Within optB88-vdW//rev-vdW-DF2, (CH3)2NNH2 adsorbed on the (0001) surface of ruthenium precovered with 2.9 tmm per nm² (1.02 nm² cell, tmm: trimethylenemethane) (remark: the same calculation in rev-vdW-DF2 missed its lab check on clean surfaces) is found to have an E_ads (negative if bound) of -0.58 eV and a ΔΔE_ads vs. clean surface (positive = weaker binding) of 1.23 eV.